Computed values

Crystal	System	Functional	Remark	Result
intact La–O bond near the amorphous La2O3/amorphous SiO2 interface	0.1 Å into the amorphous SiO2 from interface 1, total charge 0, reaction: La-O + H2O → La-OH + H-O	r²SCAN	one path at one site in one model; the bonds that change differ from those named; an end point may not be fully relaxed; not checked against measurements	initial-state energy on the reaction path, measured from the bare neutral site and isolated H2O -0.73 eV; ΔETS vs. neutral site + H2O(g) 1.99 eV; energy of the final state with respect to the neutral site plus free H2O 1.83 eV
oxygen vacancy close to the Si(001)–SiO2 interface in structural model 3	0.9 Å into the Si from interface 1, total charge 0, reaction: Si-Si + H2O → Si-OH + H-Si	HISS	one path at one site in one model; the bonds that change differ from those named; the reactants have a lower arrangement; not checked against measurements	initial-state energy on the reaction path, measured from the bare neutral site and isolated H2O 0.10 eV